Calculated properties

crystal  symmetry  functional  mean distance d$_{avg}$ of the 6 nearest atoms from the S site [Å]
Li$_{2}$Ge$_{2}$S$_{3}$  C2/m  hybrid DFT (HSE06)  2.573
HgIn$_{4}$S$_{3}$  P2/c  DFT (r2SCAN)  2.858
HgSn$_{2}$Pb$_{3}$S$_{6}$  C2/m  DFT (PBEsol)  2.896
YLaNa$_{2}$S$_{4}$  P2/m  hybrid DFT (HSE06)  2.890
Hg$_{2}$Cd$_{2}$MgS$_{5}$  C2/m  DFT (r2SCAN)  2.727
Zn$_{3}$Hg$_{2}$SnS$_{6}$  C2  DFT (PBEsol)  2.649
ZrSc$_{4}$S  C2/c  DFT (r2SCAN)  2.502
La2YIn3S6  C2/m  DFT (r2SCAN)  3.051